DFT results

| Compound | Symmetry | Case | Functional | Adsorption energy of N by RPBE [eV] |
|---|---|---|---|---|
| Sc$_{5}$As$_{4}$Se (010) surface | Immm | - | RPBE | 0.79 |
| B20 CoSi | - | - | RPBE | 0.39 |
| BaIr2Si2 | P21/c | (110) surface | RPBE | 0.07 |
| Co7Pt | Fm-3m | (111) surface | RPBE | -0.16 |